Computed values

crystal, system, theory, remark, result
dried amorphous SiO2 surface exposing strained Si sites (free OH density 1.4 nm⁻²), "reaction HfCl4 → HfCl3* + Cl* at a full inhibitor layer of (dimethylamino)trimethylsilane (bound by SiMe3(NMe2) → SiC3H9* + C2H6N*; 0.7 per nm²), 1.45 nm² cell", r²SCAN+rVV10, not checked against measurements; one patch of a glass that a learned potential made; the slab has a lower form, "transition-state energy (relative to the separated reactants) -0.17 eV; activation barrier (from the adsorbed state) 0.80 eV; shift of the transition-state energy by the inhibitor (inhibited less uninhibited surface, each at its best site) 0.81 eV; reaction energy (from the separated reactants to the adsorbed products) -1.41 eV"
amorphous HfO2 with 6.7 OH per nm², "trimethylgallium adsorbed on a full inhibitor layer of aniline (bound by aniline + OH* → C6H6N* + H2O; 4.2 per nm²), less one molecule per cell,, 1.19 nm² cell", transition-state theory on HSE06-D3(BJ)//r²SCAN+rVV10, not checked against measurements; one patch of a glass that a learned potential made; with estimated vibrations, Arrhenius activation energy of molecular desorption (250 °C) 0.65 eV; log10 of the rate constant of molecular desorption in s⁻¹ (150 °C) 8.3; log10 of the rate constant of molecular desorption in s⁻¹ (250 °C) 9.8; log10 of the rate constant of molecular desorption in s⁻¹ (350 °C) 10.8
pristine (100) surface of TiN, "reaction MoCl5 → MoCl4* + Cl* at a full inhibitor layer of phenol (bound by phenol → C6H5O* + ½ H2; 5.6 per nm²), 1.78 nm² cell, gas at 10 Pa", transition-state theory on optB88-vdW//r²SCAN+rVV10, "not checked against measurements; from a constrained structure, not a true saddle; the top may be a constrained point on the way into the layer; with estimated vibrations", log10 of the reaction probability per collision (400 °C) -36.8
bare W(110), "reaction [C6H6N]* + Hf(MeCp)2Me(OMe) → Me* + [C6H6N]Hf(MeCp)2(OMe)* (Hf(MeCp)2Me(OMe) = methoxo(methyl)bis(methylcyclopentadienyl)hafnium) at a full inhibitor layer of aniline (bound by aniline → C6H6N* + ½ H2; 2.7 per nm²), 1.48 nm² cell, gas at 10 Pa", transition-state theory on r²SCAN+rVV10, not checked against measurements; an unconfirmed saddle; with estimated vibrations, "log10 of the net rate per site in s⁻¹, ignoring competing reactions (150 °C) -8.6; log10 of the net rate per site in s⁻¹, ignoring competing reactions (250 °C) -8.0; log10 of the net rate per site in s⁻¹, ignoring competing reactions (350 °C) -7.6"
pristine Cu(111), "tricarbonyl(trimethylenemethane)ruthenium adsorbed, 0.88 nm² cell, gas at 10 Pa", transition-state theory on r²SCAN+rVV10, "a lower, reacted state exists", "log10 of the equilibrium fractional coverage by the intact molecule, ignoring reactions (250 °C) -7.7"
bare Ru(0001), "reaction Ru(EtCp)2 → C14H17Ru* + H* (by C-H scission; Ru(EtCp)2 = bis(ethylcyclopentadienyl)ruthenium) at a full inhibitor layer of (dimethylamino)dimethyl(3,3,3-trifluoropropyl)silane (bound by SiMe2(C2H4CF3)(NMe2) → SiC7H15NF3* + ½ H2; 1.9 per nm²), 1.57 nm² cell, gas at 10 Pa", transition-state theory on rev-vdW-DF2//r²SCAN+rVV10, "not checked against measurements; an unconfirmed saddle; assumes that the H is carried off; may include the layer's own decomposition; other bonds change too; the inhibitors move aside, over an unknown barrier; the true top may be higher; with estimated vibrations", "log10 of the net rate per site in s⁻¹, ignoring competing reactions (150 °C) 4.2; log10 of the net rate per site in s⁻¹, ignoring competing reactions (250 °C) 4.1; log10 of the net rate per site in s⁻¹, ignoring competing reactions (350 °C) 4.1"